First-principles data

SnGeSi2O8 [P1]
functional: PBEsol+D3
mixing energy relative to GeSiO4 and SnSiO4 in the C2 structure: -1.896 meV atom⁻¹